Computed values

| Formula | Space group | Case | Method | Remark | Result |
|---|---|---|---|---|---|
| PtTe | R-3m | +2% biaxial strain in (0001), no Poisson relaxation | PBE+D3(BJ) | - | avg. NN distance r_NN 2.628 Å; minimum first-shell coordination distance d_min of Te 2.628 Å; longest Te–neighbour distance in the first coordination sphere 2.628 Å |
| RbMgF3 | Pm-3m | at the lattice parameters of CsMgF3 | PBEsol | - | avg. NN distance r_NN 2.260 Å; mean Rb-site bond distance (CN = 12) 2.951 Å |
| YIn4N5 | Immm | on the lattice of YSc4N5 | PBE | - | avg. NN distance r_NN 2.277 Å; mean In-site bond distance (CN = 6) 2.293 Å |
| MnWSn | P63/mmc | at the lattice parameters of MnFeSn | PBEsol | - | avg. NN distance r_NN 2.540 Å; mean W-site bond distance (CN = 11) 2.697 Å |
| Zr2NbN3 | P-3m1 | +2% biaxial strain in (0001), no Poisson relaxation | PBEsol | - | avg. NN distance r_NN 2.267 Å; minimum first-shell coordination distance d_min of Nb 2.248 Å; longest Nb–neighbour distance in the first coordination sphere 2.248 Å |
| Fe3Co2Ni7 | Pmmm | -3% biaxial strain in the (001) plane, other dimensions held | PBE | - | avg. NN distance r_NN 2.434 Å; minimum first-shell coordination distance d_min of Fe 2.427 Å; longest Fe–neighbour distance in the first coordination sphere 2.486 Å |
| PbCdS2 | Pmn21 | at the lattice parameters of PbCdSe2 | rev-vdW-DF2 | - | avg. NN distance r_NN 2.599 Å; mean S-site bond distance (CN = 3) 2.684 Å |
| SrCd2As2 | P-3m1 | +2.4% biaxial strain in the (0001) plane, other dimensions held | PBEsol | - | avg. NN distance r_NN 2.849 Å; minimum first-shell coordination distance d_min of As 2.760 Å; longest As–neighbour distance in the first coordination sphere 3.204 Å |
| rock-salt InN | Fm-3m | on the lattice of HfN | PBE | - | avg. NN distance r_NN 2.274 Å; mean In-site bond distance (CN = 6) 2.274 Å |
| InBiSb4Se6Te3 | - | 2D slab, +1.2% equibiaxial in-plane strain | PBEsol | - | avg. NN distance r_NN 2.834 Å; z_max − z_min of the atomic positions 7.075 Å; minimum first-shell coordination distance d_min of In 2.712 Å; longest In–neighbour distance in the first coordination sphere 2.717 Å |
| Bi2O3 | Fdd2 | - | PBE | doubtful | avg. NN distance r_NN 2.179 Å; length of lattice vector a 11.10 Å; length of lattice vector b 17.88 Å |
| LuIn3 | Pm-3m | at the lattice parameters of LaIn3 | PBE | - | avg. NN distance r_NN 3.390 Å; mean Lu-site bond distance (CN = 12) 3.390 Å |